Formula  Space group  Case  Functional  Remark  Result
TaGeSi  No. 107  on the lattice of WGeSi  MACE-MPA-0 (machine-learned potential)  -  lowest zone-center optical phonon frequency (negative if imaginary) 174.2 1/cm
rock-salt NaBr  No. 225  +3% biaxial strain in the (001) plane  PW91  -  lowest zone-center optical phonon frequency (negative if imaginary) 95.62 1/cm
AlB2-type ZrB2  No. 191  +3.6% uniaxial strain along [11-20]  PET-OMat-S (machine-learned potential)  -  lowest zone-center optical phonon frequency (negative if imaginary) 425.7 1/cm
MgAl2H8  -  sheet  DFT-PBEsol  -  lowest zone-center optical phonon frequency (negative if imaginary) -235.2 1/cm
TiWAl2  P4/mmm  -  DFT-PBE  -  lowest zone-center optical phonon frequency (negative if imaginary) 110.0 1/cm
copper zinc oxide (CuZn3O4)  No. 8  -  MACE-MPA-0 (machine-learned potential)  -  lowest zone-center optical phonon frequency (negative if imaginary) 75.42 1/cm
δ2-MoN  -  -  MACE-MPA-0 (machine-learned potential)  -  lowest zone-center optical phonon frequency (negative if imaginary) 55.49 1/cm
molybdenum cobalt silicide (MoCoSi4)  No. 123  -  SevenNet-l3i5 (machine-learned potential)  -  lowest zone-center optical phonon frequency (negative if imaginary) 173.5 1/cm
MoWO6  P4mm  -0.8% biaxial strain in the (001) plane  SevenNet-0 (machine-learned potential)  -  lowest zone-center optical phonon frequency (negative if imaginary) -82.90 1/cm
lanthanum hydride (LaH3)  No. 225  -  DFT-PBE  doubtful  lowest zone-center optical phonon frequency (negative if imaginary) 268.4 1/cm
ordered In0.25Sc0.25Al0.5N  No. 156  at 3 GPa  DFT-PBE  -  lowest zone-center optical phonon frequency (negative if imaginary) 82.63 1/cm; average electronic part of the relative permittivity 5.816
cadmium cobalt oxide (CdCoO2)  No. 115  -  SevenNet-l3i5 (machine-learned potential)  not the ground state  lowest zone-center optical phonon frequency (negative if imaginary) 88.74 1/cm
hcp Cu  P63/mmc  at 6 GPa  EAM (force field)  -  lowest zone-center optical phonon frequency (negative if imaginary) 106.5 1/cm
TiGeO4  Cmmm  on the lattice of SiGeO4  DFT-PBEsol  -  lowest zone-center optical phonon frequency (negative if imaginary) -127.1 1/cm; average electronic part of the relative permittivity 5.583; directionally averaged long-wavelength refractive index 2.363
ordered Mg2Si0.5Ge0.5  No. 166  -0.8% biaxial strain in the (0001) plane  DFT-PBE  -  lowest zone-center optical phonon frequency (negative if imaginary) 100.3 1/cm
osbornite (TiN)  -  +3% biaxial strain in the (001) plane, other dimensions held  GFN1-xTB (tight binding)  -  lowest zone-center optical phonon frequency (negative if imaginary) 214.3 1/cm